1. gas-phase ligand-exchange reaction SiH2I2 + Al(CH3)3 → SiHI2CH3 + AlH(CH3)2: r²SCAN-D4//ωB97X-D3(BJ) (remark: not checked against measurements) activation enthalpy at 298 K relative to the separated reactants on the singlet surface 50.4 kJ mol⁻¹
2. the gas-phase reaction PH2(NH2) → PH + NH3: ωB97M(2)//PBE0-D3(BJ) (remark: not checked against measurements; the products need a change of spin) ΔH^‡(298 K), single step 245.1 kJ mol⁻¹
3. the gas-phase reaction SnH3(OtBu) → SnH3(OH) + Me2C=CH2: r²SCAN-D4//PBE0-D3(BJ) (remark: not checked against measurements) ΔH^‡(298 K), single step 219.1 kJ mol⁻¹
4. the gas-phase reaction Te(NiPr2)2 → TeH(NiPr2) + iPrN=CMe2: r²SCAN-D4//PBE0-D3(BJ) (remark: not checked against measurements; the program warned about an electronic state) ΔH^‡(298 K), single step 143.2 kJ mol⁻¹
5. gas-phase reaction GeCl3(OiPr) → GeCl3(OH) + propene: ωB97M-V//PBE0-D3(BJ) (remark: not checked against measurements) ΔH^‡(298 K), single step 223.3 kJ mol⁻¹, ΔG‡ (298 K, 1 bar), one step 221 kJ mol⁻¹, ΔG‡ (500 K, 1 bar), one step 219 kJ mol⁻¹, ΔG‡ (700 K, 1 bar), one step 217 kJ mol⁻¹
6. gas-phase reaction Mo(cyclo[CH2CHCHCHCHCHCH])(CO)2 + cyclo[NHSiH2NHSiH2] → MoH(cyclo[CH2CHCHCHCHCHCH])(cyclo[NSiH2NHSiH2])(CO)2, second reactant: a molecular model of a silazane ring of two Si; surface modeled: silicon nitride: ωB97M-V//ωB97X-D3(BJ) (remark: not checked against measurements; a structure keeps a stray imaginary mode) activation enthalpy at 298 K relative to the separated reactants on the singlet surface 8.1 kJ mol⁻¹
7. gas-phase reaction ZnMe(OiPr) → ZnMe(OH) + propene: PBE0-D3(BJ) (remark: not checked against measurements) ΔH^‡(298 K), single step 248.0 kJ mol⁻¹, one-step entropy change on activation at 298 K and 1 bar 12 J/(mol K)
8. gas-phase reaction Ru(acac)2(CO)2 + NH3 → Ru(NH2)(acac)(CO)2 + Hacac, acac: acetylacetonato: ωB97M-V//PBE0-D3(BJ) (remark: not checked against measurements; the saddle lies below the separated products; a lower saddle may have been missed; the barrier from the reactants' complex may be much higher) apparent enthalpy barrier of the single step at 298 K, relative to infinitely separated reactants 97.0 kJ mol⁻¹, ΔG^‡ at 298 K, 1 bar for one step, referenced to isolated reactants 139 kJ mol⁻¹, ΔG^‡ at 500 K, 1 bar for one step, referenced to isolated reactants 169 kJ mol⁻¹, ΔG^‡ at 700 K, 1 bar for one step, referenced to isolated reactants 199 kJ mol⁻¹
9. gas-phase reaction Ru(Me-amd)2(CO)2 → RuH(Me-amd)(CO)2 + CH3NC(CH3)NCH2, Me-amd: N,N'-dimethylacetamidinate: RPBE//PBE0-D3(BJ) (remark: the same calculation in ωB97M-V missed its lab check on main-group barriers; the saddle lies below the separated products; a bond opens before this saddle, over an unknown barrier) ΔH‡_298 (single step) 115.5 kJ mol⁻¹
10. the gas-phase reaction Ti(OMe)3(OtBu) → Ti(OH)(OMe)3 + Me2C=CH2: ωB97M-V//PBE0-D3(BJ) (remark: not checked against measurements) ΔH^‡(298 K), single step 221.9 kJ mol⁻¹, ΔG‡ (298 K, 1 bar), one step 222 kJ mol⁻¹, ΔG‡ (500 K, 1 bar), one step 221 kJ mol⁻¹, ΔG‡ (700 K, 1 bar), one step 219 kJ mol⁻¹
11. gas-phase reaction SeH2 + NH3 → SeH(NH2) + H2: r²SCAN-D4//PBE0-D3(BJ) (remark: not checked against measurements; the barrier from the reactants' complex may be much higher) apparent enthalpy barrier of the single step at 298 K, relative to infinitely separated reactants 282.1 kJ mol⁻¹
12. the gas-phase protolysis Pt(acac)2 + N2H4 → Pt(NH2NH)(acac) + Hacac, Hacac: acetylacetone (enol), acac: acetylacetonate: PBE0-D3(BJ)//ωB97X-D3(BJ) (remark: the same calculation in ωB97M-V missed its lab check on activation energies) activation enthalpy at 298 K relative to the separated reactants on the singlet surface 68.8 kJ mol⁻¹